DFT results

When the second transition state in the aqueous cleavage of the Si-F bond of Si(OSiH3)3-F (a cluster model of fluorinated SiO2) by water (helped by NH4⁺) (3 further explicit waters, etchant at 1 mol/L, associative path; at this point: H transfer) is calculated with B3LYP-D4/C-PCM, the Si–F(leaving group) distance is 1.738 angstrom and the imaginary-mode frequency ν<sub>i</sub> (magnitude) is 469 cm⁻¹.

When the product complex of the vapor-phase ligand redistribution SiF<sub>4</sub> + AlH<sub>3</sub> → SiHF<sub>3</sub> + AlH<sub>2</sub>F (in the singlet electronic state) is calculated with ωB97X-D3(BJ), the Si–F separation for the bond that undergoes scission in the reaction is 2.57 angstrom, the Mayer bond order of the reaction's scissile Si–F bond is 0.11, the Al–H separation for the bond that undergoes scission in the reaction is 3.52 angstrom, the Mayer bond order of the reaction's scissile Al–H bond is 0.00, the Si–H separation for the bond created by the reaction is 1.45 angstrom and the silicon-hydrogen bond order from Mayer analysis for the bond that the reaction forms is 0.98.

We ran ωB97X-D3(BJ) on the ligand-exchange pathway from SiF<sub>4</sub> + Al(C<sub>2</sub>H<sub>5</sub>)<sub>3</sub> to SiF<sub>3</sub>CH<sub>2</sub>CH<sub>3</sub> + Al(C<sub>2</sub>H<sub>5</sub>)<sub>2</sub>F in the gas phase and found that its bond length r(Si–F) (reactant 1, reacting bond) is 1.57 angstrom, its Si–F Mayer bond order in the first reactant (reacting bond) is 1.20, its q<sub>Hirshfeld</sub>(Si) in the first reactant is 0.69 e, its d(Al–C) of the reacting bond in the second reactant is 1.96 angstrom, its Mayer's bond order for the reacting aluminum-carbon bond in the second-listed reactant is 1.03 and its Hirshfeld charge at the Al center of the second reactant is 0.57 e.

When the second transition state in the aqueous cleavage of the Si-F bond of Si(OSiH3)3-F (a cluster model of fluorinated SiO2) by water (helped by F⁻) (3 further explicit waters, etchant at 1 mol/L, associative path; at this point: 2 H transfers) is calculated with B3LYP-D4/C-PCM, the Si–F(leaving group) distance is 1.772 angstrom and the imaginary-mode frequency ν<sub>i</sub> (magnitude) is 610 cm⁻¹.

When the intermediate in the aqueous cleavage of the Si-F bond of Si(SiH3)3-F (a cluster model of silicon after a halogen's etch) by water (helped by F⁻) (3 further explicit waters, etchant at 1 mol/L, associative path; at this point: adduct) is calculated with B3LYP-D4/C-PCM, the Si–F(leaving group) distance is 1.844 angstrom, the silicon–oxygen distance in the new bond is 1.882 angstrom and the new bond–leaving group bond angle is 178 degrees.

When gaseous SiF(SH)⁻ (doublet, anion of: fluoro(sulfanyl)silicon) is calculated with ωB97X-D3(BJ), the distance between Si and F is 1.689 angstrom, the distance between Si and S is 2.267 angstrom and the F–Si–S interatomic angle is 99 degrees.

When gaseous SiFBr⁺ (doublet, cation of: bromofluorosilylene) is calculated with ωB97X-D3(BJ), the distance between Si and F is 1.549 angstrom, the distance between Si and Br is 2.111 angstrom and the Br–Si–F interatomic angle is 121 degrees.

When gaseous SiF(OEt) (name: ethoxofluorosilicon) is calculated with ωB97X-D3(BJ), the distance between Si and F is 1.629 angstrom, the distance between Si and O is 1.629 angstrom and the F–Si–O interatomic angle is 102 degrees.

We ran ωB97X-D3(BJ) on gaseous SiFCl2⁻ (singlet, anion of: dichlorofluorosilyl radical) and found that its distance between Si and F is 1.657 angstrom, its Si–Cl interatomic distance (central atom to ligand) is 2.213 angstrom, its Cl-Si-Cl bond angle is 97 degrees and its Cl–Si–F interatomic angle is 97 degrees.

When the gas-phase ligand-exchange TS for NbF<sub>5</sub> + SiH<sub>2</sub>I<sub>2</sub> → NbF<sub>4</sub>I + SiH<sub>2</sub>FI (singlet PES) is calculated with ωB97X-D3(BJ), the forming Si–F bond length is 1.81 angstrom and the Mayer bond order of the developing silicon–fluorine bond is 0.58.

We ran ωB97X-D3(BJ) on the SiF<sub>4</sub> + N<sub>2</sub>H<sub>4</sub> → SiF<sub>3</sub>NHNH<sub>2</sub> + HF protolysis transition state in the gas phase (singlet PES) and found that its breaking silicon–fluorine bond distance is 2.12 angstrom, its Mayer bond order of the scissile silicon–fluorine bond is 0.42, its breaking hydrogen–nitrogen bond distance is 1.30 angstrom, its Mayer bond order of the scissile hydrogen–nitrogen bond is 0.45, its forming Si–N bond length is 1.80 angstrom and its Mayer bond order of the developing silicon–nitrogen bond is 1.02.

When the gas-phase ligand-exchange TS for SiF<sub>4</sub> + SiH<sub>2</sub>Cl<sub>2</sub> → SiClF<sub>3</sub> + SiH<sub>2</sub>ClF (singlet PES) is calculated with ωB97X-D3(BJ), the forming Si–F bond length is 1.82 angstrom and the Mayer bond order of the developing silicon–fluorine bond is 0.61.

When the first transition state in the aqueous cleavage of the Si-F bond of Si(OH)3-F by H3PO4 (3 further explicit waters, etchant at 1 mol/L, associative path; at this point: Si-O forms) is calculated with B3LYP-D4/C-PCM, the Si–F(leaving group) distance is 1.639 angstrom, the imaginary-mode frequency ν<sub>i</sub> (magnitude) is 132 cm⁻¹, the forming Si–O bond distance is 2.303 angstrom and the angle between the forming bond and the leaving-group bond is 178 degrees.

When the first transition state in the aqueous cleavage of the Si-F bond of Si(OH)3-F by water (helped by F⁻) (3 further explicit waters, etchant at 1 mol/L, associative path; at this point: Si-O forms) is calculated with B3LYP-D4/C-PCM, the Si–F(leaving group) distance is 1.657 angstrom, the imaginary-mode frequency ν<sub>i</sub> (magnitude) is 126 cm⁻¹, the forming Si–O bond distance is 2.203 angstrom and the angle between the forming bond and the leaving-group bond is 175 degrees.

When gaseous SiF(NMe2)3 (name: tris(dimethylamino)fluorosilane) is calculated with ωB97X-D3(BJ), the distance between Si and F is 1.614 angstrom, the Si–N interatomic distance (central atom to ligand) is 1.702 angstrom, the F–Si–N interatomic angle is 107 degrees and the N-Si-N bond angle is 112 degrees.

We ran ωB97X-D3(BJ) on the homogeneous gas-phase protolytic reaction between SiF<sub>4</sub> and CH<sub>3</sub>OH producing SiF<sub>3</sub>OCH<sub>3</sub> and HF and found that its bond length r(Si–F) (reactant 1, reacting bond) is 1.57 angstrom, its Si–F Mayer bond order in the first reactant (reacting bond) is 1.20, its q<sub>Hirshfeld</sub>(Si) in the first reactant is 0.69 e, its d(H–O) of the reacting bond in the second reactant is 0.96 angstrom and its Mayer's bond order for the reacting hydrogen-oxygen bond in the second-listed reactant is 0.98.